Computed values

| Compound | Space group | Method | Result | observed |
|---|---|---|---|---|
| Fe<sub>2</sub>O<sub>3</sub> | Imm2 | r2SCAN+U | maximum local magnetic moment 3.93 μB | Fe2O3 (α, corundum, R-3c): ordered moment = 5 μB (for Fe) |
| CsVF3 | R-3m | r2SCAN+U | maximum local magnetic moment 2.31 μB; volume magnetization μ<sub>0M</sub> 0.00 T; ferromagnetic stabilization energy relative to the lowest competing magnetic order -54 meV per magnetic atom | - |
| NbMn<sub>2</sub>B<sub>2</sub>C | Cmmm | DFT (PBE) | maximum local magnetic moment 1.42 μB; volume magnetization μ<sub>0M</sub> 0.00 T; unsigned degree of spin polarisation at E<sub>F</sub> 0.0 %; ferromagnetic stabilization energy relative to the lowest competing magnetic order -20.4 meV per magnetic atom | - |
| Ti2KOTe2 | P4/mmm | r2SCAN meta-GGA | maximum local magnetic moment 0.66 μB; volume magnetization μ<sub>0M</sub> 0.00 T; unsigned degree of spin polarisation at E<sub>F</sub> 0.0 %; ferromagnetic stabilization energy relative to the lowest competing magnetic order -43 meV per magnetic atom | - |